Simulation summary

## LaCuSi (P$\bar{6}$m2, #187)
r2SCAN meta-GGA results
density: 5.96 g/cm^3
energy relative to the most stable decomposition products: 12 meV/atom
cohesive energy of the solid: 4.82 eV/atom
electronic density of states at the Fermi level N(E$_{F}$): 0.51 per eV per atom

## Ba2PdF6 (Cmce)
r2SCAN meta-GGA results
density: 5.54 g/cm^3
energy relative to the most stable decomposition products: 13 meV/atom
cohesive energy of the solid: 4.76 eV/atom

## NbW$_{2}$MoB$_{4}$ (Amm2, #38)
r2SCAN meta-GGA results
density: 11.78 g/cm^3
energy relative to the most stable decomposition products: 3 meV/atom
cohesive energy of the solid: 7.14 eV/atom
electronic density of states at the Fermi level N(E$_{F}$): 0.34 per eV per atom

## Ba$_{5}$Ni$_{5}$F$_{29}$ (P1, #1)
r²SCAN+U results
density: 4.02 g/cm^3
energy relative to the most stable decomposition products: 46 meV/atom

## Ba2Ca3Sb3 (P63/mcm)
DFT (PBE) results
density: 4.23 g/cm^3
cohesive energy of the solid: 3.14 eV/atom
electronic density of states at the Fermi level N(E$_{F}$): 0.35 per eV per atom

## LaYCoAlO$_{6}$ (P2$_{1}$, #4)
r²SCAN+U results
density: 6.41 g/cm^3

## Ti$_{9}$Ge (Cmcm, #63)
r2SCAN meta-GGA results
density: 4.92 g/cm^3
energy relative to the most stable decomposition products: 55 meV/atom
cohesive energy of the solid: 4.75 eV/atom
electronic density of states at the Fermi level N(E$_{F}$): 0.83 per eV per atom

## Na$_{5}$Li$_{6}$Mg$_{2}$ (P6/mmm, #191)
r2SCAN meta-GGA results
density: 0.95 g/cm^3
energy relative to the most stable decomposition products: 63 meV/atom
cohesive energy of the solid: 1.36 eV/atom
electronic density of states at the Fermi level N(E$_{F}$): 0.41 per eV per atom

## Sr$_{2}$CoTiO$_{6}$ (Fm$\bar{3}$m, #225)
r²SCAN+U results
density: 5.59 g/cm^3

## AlCr$_{5}$S$_{8}$ (F$\bar{4}$3m, #216)
r2SCAN meta-GGA results
density: 3.55 g/cm^3
energy relative to the most stable decomposition products: -25 meV/atom
cohesive energy of the solid: 4.27 eV/atom

## Tl$_{2}$CdSiTe$_{4}$ (I$\bar{4}$2m, #121)
r²SCAN+rVV10 results
density: 6.99 g/cm^3
energy relative to the most stable decomposition products: -20 meV/atom
cohesive energy of the solid: 2.96 eV/atom
measured: density 7.075 g/cm³ (tetragonal, X-ray density)

## Ba$_{2}$NiO$_{3}$ (Cmcm, #63)
r²SCAN+U results
density: 5.95 g/cm^3
energy relative to the most stable decomposition products: 39 meV/atom